DFT results

HSE06 gives Al5Ni2Pt (I4/mmm) (using the Fe5PtNi2 cell parameters) a density of states N(E) averaged over approximately EF ± 0.2 eV of 0.145 states/eV per atom.
HISS predicts that AuNb (P4/mmm) ((001) biaxial strain, ε∥ = +2%, ε⊥ = 0) has a density of states N(E) averaged over approximately EF ± 0.2 eV of 0.516 states/eV per atom, a mean magnitude of the group velocity on the Fermi surface of 7.170 10⁵ m/s, an E_strain of 18.95 meV atom⁻¹ and a half-trace of the in-plane stress tensor (compression negative) of 8.247 GPa.